Simulation summary

crystal  space group  functional  near-Fermi-level density of states (DOS, window half-width ≈ 0.4 eV) [states/eV per atom]
CaLaPt4  F-43m, No. 216  optB88-vdW  0.592